Simulation summary

Within HSE06 on r2SCAN geometries, an H atom (neighbours Ga at 1.53 Å (which has 3 O), In at 2.31 Å (6 O); nearest O at 2.46 and 2.47 Å) at an O vacancy with one H 4.1 Å away (charge -1; as H on metal; the missing O was bonded to 1 In and 2 Ga; the metals nearest to the vacant site are In at 1.6 Å, In at 1.6 Å, In at 2.9 Å, In at 3.2 Å and Ga at 3.5 Å) in amorphous ternary oxide containing indium and gallium in a mole ratio of 2 to 1 (remark: such values missed their lab check, which had only other elements; a learned potential made the glass; metals trap two of the electrons, and in HSE06 such forms are almost never as stable as charge +1) is found to have a C_Q (e²qQ/h) of ²H of 0.088 MHz and a η_Q of 0.20.

Within HSE06 on r2SCAN geometries, an H atom (of a hydroxyl; nearest O at 1.016 and 1.54 Å; its O has Ga at 1.81 Å (which has 4 O), Ga at 1.90 Å (4 O)) at interstitial H (charge -1; as a hydroxyl; nearest metals Ga at 2.4 Å, Ga at 2.6 Å, Ga at 2.6 Å, In at 2.7 Å and In at 3.4 Å) in amorphous ternary oxide containing indium and gallium in a mole ratio of 1 to 1 (remark: such values missed their lab check, which had only other elements; a learned potential made the glass; metals trap two of the electrons, and in HSE06 such forms are almost never as stable as charge +1) is found to have a C_Q (e²qQ/h) of ²H of 0.154 MHz and a η_Q of 0.17.

An H atom (neighbours In at 1.77 Å (which has 4 O); nearest O at 2.39 and 2.48 Å) at interstitial H (charge -1; as H on metal; nearest metals In at 1.8 Å, Zn at 2.4 Å, Zn at 2.5 Å, In at 2.8 Å and Zn at 3.0 Å) in In-Ga-Zn oxide (amorphous, 2:1:3 metal atomic ratio) was studied in HSE06 on r2SCAN geometries (remark: such values missed their lab check, which had only other elements; a learned potential made the glass; usually not the lowest form at this charge), where its C_Q (e²qQ/h) of ²H equals 0.051 MHz and its η_Q equals 0.03.

Within LAK on r2SCAN geometries, an H atom (neighbours Ga at 1.70 Å (which has 3 O), Ga at 1.79 Å (4 O); nearest O at 2.54 and 2.61 Å) at an O vacancy holding one H (charge +1; as H on metal; the missing O was bonded to 1 In and 3 Ga; nearest metals Ga at 1.9 Å, Ga at 1.9 Å, Ga at 2.4 Å, In at 2.7 Å and Ga at 3.2 Å) in amorphous ternary oxide containing indium and gallium in a mole ratio of 1 to 2 (remark: such values missed their lab check, which had only other elements; a learned potential made the glass) is found to have a C_Q (e²qQ/h) of ²H of 0.064 MHz and a η_Q of 0.28.